Simulation summary

gaseous S(NEt2)2 (name: bis(diethylamido)sulfur) was studied in ωB97M-V//ωB97X-D3(BJ) (remark: the ion is at best metastable), where its S 3p share of the extra electron's orbital in the fragmented anion equals 67 %, its N 2p share of the extra electron's orbital in the fragmented anion equals 22 % and its root-mean-square radius of the extra electron's orbital in the fragmented anion equals 1.8 Å.